Simulation summary

| formula | symmetry | case | functional | result |
|---|---|---|---|---|
| YGaF6 | Fm-3m | (001) surface, 16.2 Å film | DFT-HSE06 | VBM depth below vacuum 10.33 eV |
| Nb3Te | Pm-3n | Cl substituting for Te, 1 in 16 | DFT-r2SCAN | DOS near EF (about ±0.4 eV) 0.512 states/eV per atom |